Computed values

a collision-limit estimate on ωB97M(2)//PBE0-D3(BJ) predicts that the gas-phase reaction [LaMe3]2 → 2 LaMe3 (remark: not checked against measurements) has an upper bound on log10(k∞/s⁻¹) at 200 °C of -6.3, an upper bound on log10(k∞/s⁻¹) at 300 °C of -1.8 and an upper bound on log10(k∞/s⁻¹) at 400 °C of 1.3.

a collision-limit estimate on PBE0-D3(BJ) predicts that the gas-phase reaction W(CO)5(CNMe) → W(CO)5 + CNMe (CNMe: methyl isocyanide) (remark: not checked against measurements) has an upper bound on log10(k∞/s⁻¹) at 200 °C of -6.3, an upper bound on log10(k∞/s⁻¹) at 300 °C of -2.0 and an upper bound on log10(k∞/s⁻¹) at 400 °C of 0.9.

a collision-limit estimate on r²SCAN-D4//PBE0-D3(BJ) gives the gas-phase reaction Ga(OAc)3 → Ga(OAc)2 + OAc (remark: not checked against measurements) an upper bound on log10(k∞/s⁻¹) at 200 °C of -24.7, an upper bound on log10(k∞/s⁻¹) at 300 °C of -16.8 and an upper bound on log10(k∞/s⁻¹) at 400 °C of -11.2.

a collision-limit estimate on r²SCAN-D4//PBE0-D3(BJ) predicts that the gas-phase reaction LaCp2Cl → LaCp2 + Cl (remark: not checked against measurements) has an upper bound on log10(k∞/s⁻¹) at 200 °C of -40.7, an upper bound on log10(k∞/s⁻¹) at 300 °C of -30.6 and an upper bound on log10(k∞/s⁻¹) at 400 °C of -23.6.

a collision-limit estimate on PBE0-D3(BJ) gives the gas-phase reaction SiH3Ph → SiH3 + Ph (remark: not checked against measurements) an upper bound on log10(k∞/s⁻¹) at 200 °C of -24.9, an upper bound on log10(k∞/s⁻¹) at 300 °C of -17.4 and an upper bound on log10(k∞/s⁻¹) at 400 °C of -12.1.

a collision-limit estimate on ωB97M-V//PBE0-D3(BJ) predicts that the gas-phase reaction MoCl5(PH3) → MoCl5 + PH3 (remark: not checked against measurements) has an upper bound on log10(k∞/s⁻¹) at 200 °C of 11.1, an upper bound on log10(k∞/s⁻¹) at 300 °C of 12.2 and an upper bound on log10(k∞/s⁻¹) at 400 °C of 13.0.

a collision-limit estimate on PBE0-D3(BJ) predicts that the gas-phase reaction Ti(SiH3)(OMe)3 → Ti(OMe)3 + SiH3 (remark: not checked against measurements) has an upper bound on log10(k∞/s⁻¹) at 200 °C of -2.7, an upper bound on log10(k∞/s⁻¹) at 300 °C of 1.1 and an upper bound on log10(k∞/s⁻¹) at 400 °C of 3.7.

a collision-limit estimate on CCSD(T)//PBE0-D3(BJ) gives the gas-phase reaction Cr(CO)3 → Cr(CO)2 + CO (remark: not checked against measurements; a ground state's spin is unsure; the program warned about an electronic state) an upper bound on log10(k∞/s⁻¹) at 200 °C of 2.9, an upper bound on log10(k∞/s⁻¹) at 300 °C of 5.3 and an upper bound on log10(k∞/s⁻¹) at 400 °C of 7.0.

a collision-limit estimate on ωB97M-V//PBE0-D3(BJ) gives the gas-phase reaction WOCl4(AsH3) → WOCl4 + AsH3 (remark: not checked against measurements; at the collision or kT/h limit) an upper bound on log10(k∞/s⁻¹) at 200 °C of 13.0.

a collision-limit estimate on ωB97M(2)//PBE0-D3(BJ) predicts that the gas-phase reaction Pd(PF3)3 → Pd(PF3)2 + PF3 (remark: not checked against measurements) has an upper bound on log10(k∞/s⁻¹) at 200 °C of 7.5, an upper bound on log10(k∞/s⁻¹) at 300 °C of 9.5 and an upper bound on log10(k∞/s⁻¹) at 400 °C of 10.9.

a collision-limit estimate on CCSD(T)//PBE0-D3(BJ) gives the gas-phase reaction Si(OMe)3(O2CH) → Si(OMe)3 + O2CH (remark: not checked against measurements; a large T1 diagnostic; the program warned about an electronic state) an upper bound on log10(k∞/s⁻¹) at 200 °C of -40.6, an upper bound on log10(k∞/s⁻¹) at 300 °C of -30.1 and an upper bound on log10(k∞/s⁻¹) at 400 °C of -22.8.

a collision-limit estimate on ωB97M-V//PBE0-D3(BJ) predicts that the gas-phase reaction MoCl4(NMe2) → MoCl4 + NMe2 (remark: not checked against measurements; unsure, as CCSD(T) disagrees) has an upper bound on log10(k∞/s⁻¹) at 200 °C of 1.4.

a collision-limit estimate on CCSD(T)//PBE0-D3(BJ) predicts that the gas-phase reaction NiCl2(OH2) → NiCl2 + H2O (remark: not checked against measurements; the program warned about an electronic state) has an upper bound on log10(k∞/s⁻¹) at 200 °C of 7.4, an upper bound on log10(k∞/s⁻¹) at 300 °C of 8.8 and an upper bound on log10(k∞/s⁻¹) at 400 °C of 9.8.

a collision-limit estimate on r²SCAN-D4//PBE0-D3(BJ) gives the gas-phase reaction [In(CF3)3]2 → 2 In(CF3)3 (remark: not checked against measurements) an upper bound on log10(k∞/s⁻¹) at 200 °C of 10.8 and an upper bound on log10(k∞/s⁻¹) at 300 °C of 12.4.

a collision-limit estimate on CCSD(T)//PBE0-D3(BJ) predicts that the gas-phase reaction LaCp2(SH) → LaCp2 + SH (remark: not checked against measurements; a large T1 diagnostic) has an upper bound on log10(k∞/s⁻¹) at 200 °C of -26.5, an upper bound on log10(k∞/s⁻¹) at 300 °C of -18.7 and an upper bound on log10(k∞/s⁻¹) at 400 °C of -13.3.

a collision-limit estimate on PBE0-D3(BJ) gives the gas-phase reaction BMe2(SiH3) → BMe(SiH3) + Me (remark: not checked against measurements) an upper bound on log10(k∞/s⁻¹) at 200 °C of -26.4, an upper bound on log10(k∞/s⁻¹) at 300 °C of -18.5 and an upper bound on log10(k∞/s⁻¹) at 400 °C of -13.0.